{"formula": "GaP", "case": "point defect Ti_Ga, charge 0, spin 1/2, about D2 symmetry, nucleus: P with 4 Ga at 2.35 to 2.36 Å, 5.97 Å from the atom with the most spin, mean of 4 alike", "xc": "DD-PBE0 on HSE06 geometries", "remark": "the isotropic part lacks core polarization", "isotropic ³¹P hyperfine coupling a [MHz]": 4.48, "axial ³¹P hyperfine coupling b (A∥ = a + 2b) [MHz]": 0.54}
{"formula": "InP", "case": "point defect As_In, charge +1, spin 1/2, about Td symmetry, nucleus: P with 4 In at 2.56 to 2.57 Å, 4.23 Å from the atom with the most spin, mean of 12 alike", "xc": "PBEsol on HSE06 geometries", "remark": "the isotropic part lacks core polarization; in a test radical the isotropic part was over 25% off the all-electron value", "isotropic ³¹P hyperfine coupling a [MHz]": 19.9, "axial ³¹P hyperfine coupling b (A∥ = a + 2b) [MHz]": 3.55}